Simulation summary

junction between CdSe and In$_{0.75}$Ga$_{0.25}$P$_{0.375}$Sb$_{0.625}$, pseudomorphic on GaSb(110) by HSE06 with spin–orbit coupling → computed E$_{g}$(In$_{0.75}$Ga$_{0.25}$P$_{0.375}$Sb$_{0.625}$) 0.434 eV
zincblende BAs (F$\bar{4}$3m), V$_{As}$-mediated N$_{As}$ diffusion, q=-1 by DFT-HSE06 (remark: In r2SCAN the search met a form with two or more host atoms on other elements' sites, 4.0 eV under the path's top; The lowest form's or the saddle's largest moves, in the smaller cell and then in HSE06, add up to over 0.8 Å, so HSE06's value is less sure; At the highest saddle the closed shell isn't the lowest electronic state; If the spin changes on the way, to 2 unpaired electrons, the barrier in r2SCAN could be as low as 6.27 eV) → energy barrier for three-dimensional migration 6.68 eV